Computed values

| compound | space group | case | theory | remark | result |
|---|---|---|---|---|---|
| Si | Fd-3m | W_i at the Lomer dislocation, Burgers vector 1/2⟨110⟩, line along ⟨110⟩, glide plane (001), core structure: 5/7 ring, one defect per 15.4 Å of line | r²SCAN | not checked against measurements; the crystal between the cell's cores is strongly sheared | ε(+1/0) − E_VBM in the bulk 0.12 eV |
| SiC | P63mc | F on C's site at the Si core of the basal 90° Shockley partial, 4H polytype, Burgers vector 1/3⟨1-100⟩, line along ⟨11-20⟩, glide plane (0001), core structure: glide set, with the double-period reconstruction, one defect per 12.3 Å of line | r²SCAN | not checked against measurements | Fermi level above the bulk VBM at which the defect at the core changes between charge states +1 and 0 1.67 eV; Fermi level above the bulk VBM at which the defect at the core changes between charge states 0 and -1 2.05 eV; ε(+3/+1) − E_VBM in the bulk 0.74 eV; ε(+1/0) − E_VBM in the bulk 2.42 eV; ε(0/-1) − E_VBM in the bulk 2.60 eV |
| GaN | P63mc | interstitial Ni at the threading mixed (a+c) dislocation, Burgers vector 1/3⟨11-23⟩, line along [0001], glide plane (1-100), lowest core structure found, one defect per 10.4 Å of line | HSE06 on r2SCAN geometries | not checked against measurements | ε(+1/0) − E_VBM in the bulk 2.35 eV |
| GaAs | F-43m | Cr_Ga substitutional defect at a 30° Shockley partial with As core, Burgers vector 1/6⟨112⟩, line along ⟨110⟩, glide plane (111), core structure: glide set, with its core atoms paired along the line, one defect per 16.0 Å of line | r²SCAN | not checked against measurements | ε(+1/0) − E_VBM in the bulk 0.17 eV; ε(0/-1) − E_VBM in the bulk 0.65 eV |